Simulation summary

| formula | case | functional | remark | result |
|---|---|---|---|---|
| cubic diamond (C) | selenium substitutional (Se$_{C}$), lowest-energy configuration for each charge state | HSE06 | it may have changed its form | formation enthalpy change of the defect in charge state 0 with uniaxial loading along [110] to +1% strain, preferred orientation -716 meV |
| Si | platinum substitutional (Pt$_{Si}$), charge q = 0, n$_{def}$ = 1×10²⁰ cm⁻³ | r2SCAN + T-matrix and Boltzmann transport | this method missed its lab check; rough, as its electronic state depends on the k-points; rough, as an atom is too loosely held to be harmonic | 200 K lattice thermal conductivity 29.9 W/mK; 400 K lattice thermal conductivity 25.3 W/mK; 600 K lattice thermal conductivity 20.9 W/mK |